When AlSnSe2 in I4/mcm, no. 140 is calculated with r2SCAN+rVV10, the real part of the dielectric constant at a wavelength of 633 nm is 5.9 and the dielectric loss factor ε″ at 633 nm wavelength is 2.1.

When Rb2CaNiBr6 in Fm-3m, no. 225 is calculated with r2SCAN+U+rVV10, the E(VB) − E(VB−1) in the spin channel of the valence-band maximum is 0.00 eV.

When La3CrTi3O12 in P1, no. 1 is calculated with r2SCAN+U, the 3d-projected electron count per Ti site in the occupied bands is 1.9, the occupied Ti 3d band centre relative to the VBM is -3.97 eV, the 2p-projected electron count per O site in the occupied bands is 4.9 and the occupied O 2p band centre relative to the VBM is -2.96 eV.

We ran DFT-r2SCAN on PtAuIn2 in P-3m1, no. 164 and found that its 5p-projected electron count per In site in the occupied bands is 1.9 and its EF-referenced center of mass of the occupied In 5p partial DOS is -3.68 eV.

We ran DFT-r2SCAN on BaSn3 in P63/mmc and found that its EFG Vzz (Ba) is 1.97 ×10²¹ V/m², its Ba-site field-gradient asymmetry parameter is 0.00, its unsigned quadrupole coupling constant (QCC) of Ba is 11.2 MHz, its highest ν_NQR(Ba) is 5.62 MHz, its EFG Vzz (Sn) is 7.81 ×10²¹ V/m² and its Sn-site field-gradient asymmetry parameter is 0.16.

We ran DFT-HSE06 on KHSeO3 in P-1, no. 2 and found that its computed min. direct gap is 5.97 eV and its computed fundamental gap including spin–orbit effects is 5.78 eV.

We ran DFT-r2SCAN on BaAgAu2 in R-3m, no. 166 and found that its 5p-projected electron count per Ba site in the occupied bands is 6.0, its EF-referenced center of mass of the occupied Ba 5p partial DOS is -13.79 eV, its 4d-projected electron count per Ag site in the occupied bands is 9.9, its EF-referenced center of mass of the occupied Ag 4d partial DOS is -4.53 eV, its 5d-projected electron count per Au site in the occupied bands is 9.8 and its EF-referenced center of mass of the occupied Au 5d partial DOS is -4.19 eV.

When Pt3AuBi8 in R-3, no. 148 is calculated with r2SCAN+rVV10, the 6p-projected electron count per Bi site in the occupied bands is 3.2 and the EF-referenced center of mass of the occupied Bi 6p partial DOS is -3.15 eV.